Calculated properties

| Compound | Space group | System | Theory | Remark | Result |
|---|---|---|---|---|---|
| LaYO2Te | I4mm | -2.4% biaxial strain in the (001) plane | r2SCAN | - | electron effective mass 3.95 m0 |
| Pd3SeS5 | #146 | biaxially strained by -2% in the (0001) plane | r2SCAN+D3(BJ) | - | ε_⊥ (normal to the (0001) plane) 4.834 % |
| Mn2Cu3 | #139 | - | PBEsol+DMFT | not the ground state | maximum PM-phase persistent d-shell moment 3.663 Bohr magnetons; highest instantaneous on-site magnetic moment of the d electrons 3.778 Bohr magnetons |
| Ga2AlP3 | #8 | at a pressure of 3 GPa | PBEsol | - | computed smallest valence-to-conduction band gap at the same k-point 1.526 eV |
| Zn3InBiSe6 | #146 | - | SevenNet-0 (machine-learned potential) | without LO-TO splitting | highest optical phonon frequency at Γ 197 1/cm |
| NaK5P2 | #156 | - | r2SCAN | - | computed smallest valence-to-conduction band gap at the same k-point 0.699 eV |
| Ni5Mn2Sb | #139 | - | PBEsol | - | DOS within ~0.2 eV of E_F 0.778 states/eV per atom; highest spin magnetic moment among all atomic sites 2.931 Bohr magnetons |
| Ga2Al2NP3 | #156 | uniaxial [0001] strain of -1.5% | HSE06 | - | V/N 17.5 Å^3/atom |
| Au4Li3 | Immm | - | HSE06 | - | computed electronic band gap 0.00 eV |
| Ti2VS4Te2 | #156 | - | optPBE-vdW | - | total magnetic moment per atom 0.11 Bohr magnetons per atom |
| BaLaP2O8 | #164 | - | PBEsol | - | DOS within ~0.4 eV of E_F 0.783 states/eV per atom |
| ZrVCu2Ge4 | #99 | - | BLYP | - | formation enthalpy -0.11 eV per atom |